Calculated properties

r2SCAN meta-GGA gives Nb10LiO18 (space group P21/c) an atomic volume of 12.3 Å^3/atom.
r2SCAN+U gives Na2CoGeO4 (space group Pmn21) an elastic shear modulus of 16.1 GPa, a modulus of elasticity of 45.2 GPa, a ν of 0.41, a ρ of 3.77 g/cm3, a bulk modulus of 79.1 GPa and a universal anisotropy index A^U of 16.
r2SCAN meta-GGA gives AlZn3Pt4Ca2 (space group P-4m2) (remark: metallic, and in good metals electrons carry most of the heat) a B/G ratio of 3.93, a longitudinal sound velocity vL of 3.88 km/s, a transverse acoustic velocity of 1.69 km/s, an average acoustic velocity of 1.91 km/s, a T_Debye of 216 K and a κph,min of 0.58 W/(m·K).
r2SCAN meta-GGA predicts that Ti2Se (space group C2/m) has a first-neighbor distance r(Ti–Se) of 2.57 Å.
r2SCAN shifted to the HSE06 gap predicts that KDy(CO3)2 (space group C2/c) (remark: 4f levels left out) has an optical absorption edge at 1 μm⁻¹ (direct transitions only) of 7.06 eV, a calculated absorption onset energy minus bandgap of 0.82 eV, an optical absorption edge at 10 μm⁻¹ (direct transitions only) of 7.69 eV, a linear absorption coefficient (direct transitions, 589 nm) of 0.00 per μm and an ideal solar conversion efficiency of a 0.5 micron thick PV cell without phonon-assisted absorption of 0.0 %.
r2SCAN meta-GGA predicts that Co12Ge4C (space group P4/mmm) has a ΔEf of 0.08 eV atom⁻¹.
r2SCAN+U gives SnFe2Ba3O9 (space group P-3m1) an atomic volume of 13.0 Å^3/atom.
r2SCAN+U gives WFe2Sr3O9 (space group C2/m) a hole effective mass along the b axis of 0.99 m_e, a valence-band hole effective mass at an angle of 3° to c of 1.2 m_e and a hole effective mass mh* at 3° from the (100) normal of 6.6 m_e.